Simulation summary

## BaB$_2$Se$_6$ [Cmce, no. 64], S at the Se position, 8f site at (0, 0.1, 0.36), most favorable growth conditions for the defect
r2SCAN with HSE06 band edges results
remark: further charges may be stable
formation energy ΔE$_f$ with the Fermi level at the center of the bandgap: 0.11 eV

## IrSbAs [P2$_1$/c, no. 14], Se at the As position, at the chemical potential limit most favorable to the defect
r2SCAN with HSE06 band edges results
remark: further charges may be stable
formation energy ΔE$_f$ with the Fermi level at the center of the bandgap: 0.45 eV

## Li3NbO4 [I-43m], Co on Li's site, in the growth that favours it most
r2SCAN with HSE06 band edges results
remark: further charges may be stable
formation energy ΔE$_f$ with the Fermi level at the center of the bandgap: -0.10 eV

## HgCd$_2$S$_3$ [Cc, no. 9], S self-interstitial, at the chemical potential limit most favorable to the defect
r2SCAN+rVV10 with HSE06 band edges results
formation energy ΔE$_f$ with the Fermi level at the center of the bandgap: 1.47 eV